First-principles data

| Crystal | System | Method | Remark | Initial-state O 1s core-level binding energy shift relative to the O average in the defect-free film [eV] | Initial-state oxygen 1s core-electron binding energy minus that of the same atom without the defect [eV] |
|---|---|---|---|---|---|
| a-InGaZnO4 (cooling rate 3 K/ps) | O atom (neighbours Ga at 1.88 Å (which has 4 O), Ga at 2.00 Å (5 O), In at 2.18 Å (5 O), In at 2.28 Å (5 O); 2.24 Å from the defect) at an O vacancy (charge 0; the missing O was bonded to 3 In; nearest metals In at 1.7 Å, In at 2.1 Å, In at 2.4 Å, Ga at 2.9 Å and Ga at 3.5 Å) | r2SCAN | not checked against measurements; a learned potential made the glass; with the core hole its sign may differ | 0.61 | 0.85 |